1. Re<sub>2</sub>WB [Pnma, orthorhombic]: PBE heat of formation -0.22 eV per atom
2. Li14Si5 [R3m]: PBE heat of formation -0.26 eV per atom
3. IrNiTa [Imm2, orthorhombic]: r2SCAN heat of formation -0.46 eV per atom
4. Mg5Tl [Cm]: r2SCAN heat of formation 0.01 eV per atom
5. HfCr<sub>3</sub>MgN<sub>5</sub> [P-1, triclinic]: r2SCAN heat of formation -1.19 eV per atom
6. Ba2GaF7 [C2/m]: r2SCAN+rVV10 heat of formation -3.74 eV per atom
7. VNa<sub>2</sub>Br<sub>2</sub>Cl<sub>2</sub> [Cmmm, orthorhombic]: r2SCAN+U heat of formation -1.72 eV per atom
8. Pd2F5 [C2221]: r2SCAN heat of formation -1.42 eV per atom
9. cesium tetraiodomercurate(II) (Cs<sub>2</sub>HgI<sub>4</sub>) [P2<sub>1</sub>/m, monoclinic]: r2SCAN+rVV10 heat of formation -1.20 eV per atom
10. Tl2SiP2 [Ibam]: r2SCAN heat of formation -0.04 eV per atom
11. TiCd<sub>3</sub>O<sub>5</sub> [P3m1, trigonal]: HSE06 heat of formation -1.68 eV per atom
12. Al<sub>2</sub>Mn [I4/mmm, tetragonal], ISPIN = 1: r2SCAN heat of formation -0.06 eV per atom